GGA-PBE predicts that TiSiO4 (F-43m) (-0.75% biaxial strain in the (001) plane) has a min. optical phonon freq. at Γ (imag. as negative) of -37.38 cm⁻¹, a relative permittivity ε_r (electronic contribution, averaged over directions) of 2.598, a n_∞ (orientational average) of 1.612 and a n_e − n_o of 0.011.
SevenNet-0 (machine-learned potential) predicts that TaMoC2 (P4/mmm) has a min. optical phonon freq. at Γ (imag. as negative) of 35.57 cm⁻¹.
PET-OMat-S (machine-learned potential) gives Zn2LaTaN4 (I-4m2) a min. optical phonon freq. at Γ (imag. as negative) of -202.4 cm⁻¹.
optB88-vdW gives h-BN (+0.75% shear strain between [11-20] and [1-100]) a min. optical phonon freq. at Γ (imag. as negative) of 61.48 cm⁻¹.
LDA gives LaAl2 (P6/mmm) a min. optical phonon freq. at Γ (imag. as negative) of 148.0 cm⁻¹.
PET-OMat-S (machine-learned potential) gives BeCd2ZnSe4 (Pmm2) a min. optical phonon freq. at Γ (imag. as negative) of 45.85 cm⁻¹.
SevenNet-l3i5 (machine-learned potential) predicts that WMoAl10 (P312) has a min. optical phonon freq. at Γ (imag. as negative) of 76.94 cm⁻¹.
GGA-PBE predicts that Ta3C2 (P63/mmc) has a min. optical phonon freq. at Γ (imag. as negative) of -69.20 cm⁻¹.
GGA-PBEsol predicts that an atomically thin sheet of InGaSSe (+1.5% biaxial strain in its plane) has a min. optical phonon freq. at Γ (imag. as negative) of 50.10 cm⁻¹.
GGA-PBE gives YbMg2SbBi (P3m1) (-2.25% uniaxial strain along [0001], other dimensions held) a min. optical phonon freq. at Γ (imag. as negative) of 65.35 cm⁻¹.
PET-OMat-S (machine-learned potential) predicts that Al2SbAs (P-4m2) has a min. optical phonon freq. at Γ (imag. as negative) of 49.98 cm⁻¹.
GGA-PBE predicts that Mg2TeSe (P-6m2) has a min. optical phonon freq. at Γ (imag. as negative) of 101.5 cm⁻¹.